DFT results

Q: What does r2SCAN+U give for Sr2GaMoO6 (I4/m)?
A: The volumetric mass density is 5.99 g cm⁻³ and the formation energy ΔE_cp relative to the most competing phases is 17 meV/atom.

Q: What does r2SCAN give for the (010) surface of TmAgW2O8 (P2/c)?
A: The surface energy is 0.40 J/m2.

Q: What does r2SCAN give for CaCu4Si3 (P4/mmm, no. 123)?
A: The shear modulus of elasticity is 52 GPa and the Young's modulus is 134 GPa.

Task: estimate the r2SCAN result for the (001) facet of Mg8Hg3RhS12 (P1, no. 1) (a different cut).
Answer: surface energy 0.56 J/m2